Calculated properties

compound  space group  case  functional  ΔM_tot per vacancy [μ_B]
tetragonal V4Ga2N  I41/amd, No. 141  neutral N-site vacancy  r²SCAN  -3.75